Computed values

crystal	symmetry	case	functional	remark	result
IrPtZnGa	Pmmm	-	r2SCAN	-	field gradient Vzz (Ir) 13.1 ×10²¹ V/m²; field gradient's asymmetry (Ir) 0.80; quadrupole coupling size (Ir) 258 MHz; highest NQR line (Ir) 142 MHz; field gradient Vzz (Pt) 22.0 ×10²¹ V/m²; field gradient's asymmetry (Pt) 0.42
MnZnGa	Cmcm	-	r²SCAN + spin-orbit coupling	-	orbital moments (spins along [0 1 0.03], Mn) 0.012 μB; orbital moments (spins along a, Mn) 0.008 μB
monolayer PdSe2 on 1T-TaSe2	-	-	r²SCAN+rVV10	-	change of vacuum level on adding the sheet 0.010 eV
Dy(IO3)3	P21/c	interstitial O, in equilibrium with the phases into which the crystal would decompose	r²SCAN with HSE06 band edges	-	formation energy with Fermi level at valence band top (charge +4) -0.83 eV; formation energy with Fermi level at valence band top (charge +3) -1.06 eV; formation energy with Fermi level at valence band top (charge +2) -0.95 eV; formation energy with Fermi level at valence band top (charge +1) 0.23 eV
Cs2I4O11	P21/c	Cs vacancy, site 4e at 0.12 0.25 0.06	r²SCAN with HSE06 band edges	-	zero phonon line (electron capture at charge 0) 3.35 eV; relaxation energy (electron capture at charge 0) 1.54 eV; mean phonon energy (electron capture at charge 0) 45 meV; lower bound on the Huang Rhys factor (electron capture at charge 0) 34.5; classical barrier to nonradiative capture (electron capture at charge 0) 0.53 eV; emission peak if radiative (electron capture at charge 0) 1.80 eV
ZrTaIr$_{2}$	Pmma	193Ir Mössbauer spectrum	r2SCAN	-	quadrupole splitting (Ir) 2.33 mm/s; field gradient Vzz (Ir) 14.3 ×10²¹ V/m²; field gradient's asymmetry (Ir) 0.58
Cu$_{4}$FeSe$_{4}$	I$\bar{4}$2m	-	r²SCAN + spin-orbit coupling	-	orbital moments (spins along c, Fe) 0.060 μB; orbital moments (spins along a, Fe) 0.055 μB
Rb$_{2}$CoTe$_{3}$O$_{12}$	R$\bar{3}$m	-	r2SCAN	-	field gradient Vzz (Rb) 1.13 ×10²¹ V/m²; field gradient's asymmetry (Rb) 0.08; quadrupole coupling size (Rb) 3.65 MHz; highest NQR line (Rb) 1.83 MHz; field gradient Vzz (Co) -11.2 ×10²¹ V/m²; field gradient's asymmetry (Co) 0.12
Pmmn RuB2(110) on I4mm Pb2ZrTiO6(100) [perovskite (110)]	-	-	r²SCAN+rVV10	this method failed a lab check: work of separation	work of separation 1.82 J/m²
Ba$_{4}$IrGa$_{3}$	Pmm2	193Ir Mössbauer spectrum	r2SCAN	-	quadrupole splitting (Ir) 2.95 mm/s; field gradient Vzz (Ir) 17.3 ×10²¹ V/m²; field gradient's asymmetry (Ir) 0.83
Mg$_{4}$IrCu	I422	-	r2SCAN	-	colour CIELAB (b*) 5; colour CIELAB (C*) 5
MnPt	P4/mmm	-	PBE0	-	formation energy -0.9 eV/atom
Cu$_{2}$FeInS$_{4}$	I$\bar{4}$2m	-	r²SCAN + spin-orbit coupling	-	magnetic anisotropy constant 0.024 MJ/m³; magnetic anisotropy energy 0.023 meV per magnetic atom
Yb2ZnOsO6	C2/m	-	r2SCAN	-	field gradient Vzz (Os) -4.16 ×10²¹ V/m²; field gradient's asymmetry (Os) 0.95
AuSc4N3	P63/mmc	-	r2SCAN	-	universal anisotropy index 0.11
Ba$_{4}$AuGa	P4/mmm	-	r²SCAN+rVV10	-	field gradient's asymmetry (Ga) 0.00